First-principles data

formula  case  theory  remark  Fermi level position above the Si0.75Ge0.25 VBM where the stable charge state changes between 0 and -1 [eV]
Si monovacancy in the vicinity of the Si0.75Ge0.25(110)/SiO2 interface with Si0.75Ge0.25 biaxially strained to the Si lattice parameter  depth in Si0.75Ge0.25 = 4.5 Å relative to interface 2, first-shell neighbours 1×Ge, 3×Si  TASK  one site in one model; a broken-symmetry spin state; the same calculation in HSE06 missed its lab check  0.30